CaAu4Al8 [I4/mmm] was studied in DFT (r2SCAN), where its volume equals 17.4 Å³/atom.
Within DFT (r2SCAN), Rb2ScAgF6 [R-3, no. 148] is found to have a volume of 17.1 Å³/atom.
SrPdRuGe2 [I-4m2] was studied in PET-MAD-S 1.6 (machine-learned potential), where its volume equals 19.4 Å³/atom.
SnHg3Se4 [I-42m, no. 121] was studied in DFT (PBEsol), where its volume equals 30.9 Å³/atom.